Simulation summary

| Crystal | Space group | Method | Volume [Å³ per atom] |
|---|---|---|---|
| K2Al7 | P-3m1 | r²SCAN | 22.4 |